Calculated properties

Task: estimate the r2SCAN result for tantalum titanium silicide (TaTiSi) (Fmmm).
Answer: electron-phonon coupling parameter 0.342 and electronic mean free path ℓ at 300 K 5.134 nm

Q: What does r2SCAN give for W2Ru3Ir3 intermetallic (Amm2)?
A: The electron-phonon coupling parameter is 0.264 and the electronic mean free path ℓ at 300 K is 13.07 nm.

Q: What does r2SCAN give for SrPdZn2In intermetallic (Imm2)?
A: The electron-phonon coupling parameter is 0.599 and the electronic mean free path ℓ at 300 K is 6.138 nm.

Q: What does PBEsol give for AgAl3 intermetallic (Pmmn)?
A: The electron-phonon coupling parameter is 0.335 and the electronic mean free path ℓ at 300 K is 18.80 nm.

Q: What does r2SCAN give for Nb3W intermetallic (Fm-3m)?
A: The electron-phonon coupling parameter is 0.788 and the electronic mean free path ℓ at 300 K is 5.080 nm.

Q: What does r2SCAN give for V5Ag (Cmmm)?
A: The electron-phonon coupling parameter is 0.498 and the electronic mean free path ℓ at 300 K is 3.097 nm.

Task: estimate the PBEsol result for V3Rh5 intermetallic (Amm2).
Answer: electron-phonon coupling parameter 0.607 and electronic mean free path ℓ at 300 K 2.987 nm

Q: What does r2SCAN give for TaMo4N5 (Amm2)?
A: The electron-phonon coupling parameter is 1.064 and the electronic mean free path ℓ at 300 K is 2.320 nm.